Compound & Space group & Method & Formation energy per atom [eV/atom] \\
\hline
briartite (Cu$_2$FeGeS$_4$) & - & r2SCAN & -0.47 \\
U$_4$ON$_3$ & R$\bar{3}$m & r2SCAN & -1.78 \\
NaRuO$_2$ & C2/m & r2SCAN & -1.31 \\
TmAgPb & P$\bar{6}$2m & r2SCAN & -0.43 \\
Cs$_4$Sb$_2$S$_5$ & C2 & r²SCAN+rVV10 & -1.07 \\
NbWS$_4$ & Pm & r²SCAN+rVV10 & -1.06 \\
Li$_3$FePdO$_5$ & P2$_1$/m & r²SCAN+U & -1.64 \\
HfIrSb & P-62m & rev-vdW-DF2 & -0.55 \\